Calculated properties

Crystal	Case	Method	Remark	Result
freestanding ZrO2 membrane with (111) faces and 5 cation layers, derived from the centrosymmetric Pbcn polymorph	indexed with a = 5.0 Å, b = 5.6 Å, c = 5.2 Å, coverage of 4 H2O per 48 Å² on each surface	PBEsol on r2SCAN+rVV10 geometries	not checked against measurements; the Pbcn crystal isn't quite a minimum; some molecules are loosely bound and turn easily; sensitive to the arrangement of H	absolute electrostatic potential energy difference between the vacuum regions on either side of the slab 0.00 eV
t-HfO2 (101) slab in vacuum (P42/nmc, 5 cation layers)	indexed with a = 3.6 Å, b = 3.6 Å, c = 5.2 Å, coverage of 5 H2O per 45 Å² on each surface	r2SCAN+rVV10	not checked against measurements; it may have no barrier to the lower form; some molecules are loosely bound and turn easily; sensitive to the arrangement of H; only metastable	absolute electrostatic potential energy difference between the vacuum regions on either side of the slab 0.00 eV; IP − IP_bare (each from the bulk valence band edge and averaged over both faces) -0.59 eV
t-Hf0.5Zr0.5O2 (101) slab in vacuum (P42/nmc, 5 cation layers)	indices defined for lattice constants 3.6, 3.6, 5.2 Å, hafnium and zirconium occupying alternate planes, double-sided adsorption with 1 HCl per side in a 45 Å² cell	LDA on r2SCAN+rVV10 geometries	not checked against measurements; sensitive to the arrangement of H	absolute electrostatic potential energy difference between the vacuum regions on either side of the slab 0.02 eV